| Compound | Symmetry | Case | Method | Remark | Result |
|---|---|---|---|---|---|
| Ti4SiC2As | P-6m2 | - | HISS+SOC | - | density of states within about 0.2 eV of the Fermi level 0.267 states/eV per atom |
| Al2In2SbAs3 | P-4m2 | +1.5% uniaxial strain along [001], other dimensions held | HSE | - | mean distance to the nearest neighbour 2.581 Å; shortest distance from As to its first shell of neighbours 2.511 Å; longest distance from As to its first shell of neighbours 2.651 Å |
| Cu4RhTi | F-43m | - | HISS | - | calculated band gap 0.00 eV |
| Ta4CN3 | Pm | - | GGA-PBEsol | - | lowest optical phonon at the zone centre (negative if imaginary) 93.39 cm⁻¹; electron-phonon coupling constant λ 1.148; electrons' mean free path at 300 K 2.002 nm |
| CaLaAu2As2 | P-3m1 | - | GGA-PBEsol | - | density of states within about 0.2 eV of the Fermi level 0.415 states/eV per atom; shear modulus (Hill average) 31.61 GPa; Young's modulus (Hill average) 83.24 GPa; elastic constant C11 150.7 GPa; elastic constant C12 73.88 GPa; elastic constant C13 52.16 GPa |
| Ti2GeO | R3m | - | MACE-MPA-0 (machine-learned potential) | doubtful: it relaxed to a cell whose proportions differ from the given one's by over 8% | lowest optical phonon at the zone centre (negative if imaginary) 116.6 cm⁻¹ |
| Zr8Co2NiPd | P422 | - | r²SCAN | - | lattice constant a 6.444 Å; lattice constant c 5.404 Å; density 7.494 g/cm³; mean distance to the nearest neighbour 2.708 Å |
| Al3GaP3As | Amm2 | - | WC | - | calculated smallest direct gap 1.288 eV |
| CrSeTe | P3m1 | - | rVV10+SOC | - | density of states within about 0.2 eV of the Fermi level 0.551 states/eV per atom; largest spin moment on one atom 2.663 μB; largest orbital moment on one atom, in size 0.007 μB |
| AuLa2O2 | I4/mmm | on the lattice of Y2AuO2 | GGA-PBEsol | - | phonon-limited resistivity at 300 K 15.1 μΩ cm |
| SnCdSiO5 | C2/c | - | GGA-PBEsol | doubtful | hole mass (harmonic mean over directions) 3.592 m_e |
| GaSr2O4 | I4/mmm | - | SevenNet-0 (machine-learned potential) | - | bulk modulus 110 GPa |